Calculated properties

ordered Cd0.8Zn0.2Te in #160 by HSE06 hybrid DFT -> maximum directional lattice thermal conductivity κ_lat at T = 300 K (BTE with HSE06 force constants) 4.62 W/(m K), κ_L enhancement of the isotopically pure crystal over natural abundance at 300 K in HSE06 1.4 %
Bi3OTe3 in P63/m by r2SCAN, intrinsic part, bands filled at 300 K -> collinear spin Hall conductivity from r2SCAN with spins parallel to the spin current 164 ħ/e S/cm, spin-Hall conductivity (SHC) at the r²SCAN level 186 ħ/e S/cm
Co2Ge3 in #15 by r2SCAN meta-GGA -> current spin polarization P (majority minus minority) -9 %, smallest principal plasma frequency 1.47 eV, intraband plasma frequency maximised over crystal directions 1.79 eV, ρ_0λ 44.2 10⁻¹⁶ Ω m², minimum ρλ over the transport axes 39.9 10⁻¹⁶ Ω m², highest ρλ among the transport axes 54.1 10⁻¹⁶ Ω m²
HgAg2SiO4 in #42 by r2SCAN+rVV10 -> theoretical Kane energy at the minimum direct band gap 0.30 eV
Cd2Sn3O8 in C2/m by HSE06, with r2SCAN's spin-orbit correction -> theoretical photodiode band gap 2.91 eV
PdNaF3 in #62 by r2SCAN meta-GGA -> enthalpy of formation -2.06 eV atom⁻¹
Bi4SeS2 in #166 by r2SCAN+rVV10 -> theoretical density 7.97 g/cm^3, signed distance to the hull of all other phases (positive above) 42 meV/atom, atomization energy per atom 3.00 eV atom⁻¹, D(E_F) 0.11 per eV per atom
L10 silver antimony telluride by r2SCAN, intrinsic part, bands filled at 300 K -> collinear spin Hall conductivity from r2SCAN with spins parallel to the spin current 211 ħ/e S/cm, spin-Hall conductivity (SHC) at the r²SCAN level 311 ħ/e S/cm
Sc2Ba2O5 in #55 by r2SCAN meta-GGA -> κ_lat along the highest-conductivity axis (T = 300 K, r²SCAN) 4.75 W/(m K)
PbSrTeO6 in #149 by r2SCAN meta-GGA -> theoretical density 6.27 g/cm^3, signed distance to the hull of all other phases (positive above) -17 meV/atom, atomization energy per atom 4.31 eV atom⁻¹
Cu3Ni2Ca in #191 by r2SCAN meta-GGA -> imaginary part of the interband dielectric function averaged over 800–2500 nm 36.3, mean absorption cross section per unit volume of a small sphere in water at wavelengths from 700 to 1350 nm 6.1 μm² per μm³, mean absorption cross section per unit volume of a small sphere in water at wavelengths from 400 to 700 nm 16.8 μm² per μm³
Pd5Ge in #12, (011) slab by r2SCAN+rVV10 -> E_surf 1.85 J/m^2